Calculated properties

Task: estimate the r2SCAN result for Si2O3F2 in P321.
Answer: mass density 2.20 g/cm³, energy relative to the most stable decomposition products -8 meV/atom and atomization energy per atom 5.96 eV per atom

Q: What does r2SCAN+rVV10 give for ScAs3S6 in P21/m?
A: The mass density is 3.38 g/cm³, the energy relative to the most stable decomposition products is 110 meV/atom and the atomization energy per atom is 3.76 eV per atom.